Calculated properties

1. monoclinic KCuPO4·H2O (P21/c), double counting: following, bands: pbesol, kelvin: 600: PBEsol+DMFT at 600 K share of the density of states projected onto magnetic ions at the poorer edge of that gap 58 %
2. monoclinic ZnCrF5 (C2/c): r2SCAN+DMFT at 600 K share of the density of states projected onto magnetic ions at the poorer edge of that gap 91 %
3. monoclinic Fe2O2(TeO3) (P21/c): PBEsol+DMFT at 600 K share of the density of states projected onto magnetic ions at the poorer edge of that gap 42 %
4. tetragonal Cs2V4O9 (I-42d): r2SCAN+DMFT at 600 K share of the density of states projected onto magnetic ions at the poorer edge of that gap 86 %
5. tetragonal SrRuO4 (I41/a): r2SCAN+DMFT at 600 K share of the density of states projected onto magnetic ions at the poorer edge of that gap 46 %